Computed values

Compound	Symmetry	Case	Functional	Result
C7H4Br2O	P21/m	-	r2SCAN+D3(BJ)	ΔH$_{f}$ -0.1 eV atom⁻¹
ScPtNS	P4/mmm	-	revTPSS	refractive index at a wavelength of 589 nm 1.840; refractive index at a wavelength of 193 nm 1.925; imaginary part of the refractive index at 193 nm 1.688
Ga$_{2}$Ti$_{2}$Fe	No. 127	ε$_{biax}$ = +3% in the (001) plane	DFT-PBEsol	N(E) within ~0.2 eV of E$_{F}$ 0.669 states/eV per atom; spin polarization ratio near the Fermi energy 4.05 %; maximum site-projected spin moment 1.833 μ_B; average in-plane normal stress (+ tensile, − compressive) 5.502 GPa
PtRuCa$_{2}$O$_{6}$	No. 12	-	r2SCAN+rVV10	magnetization M 0.2 μB per atom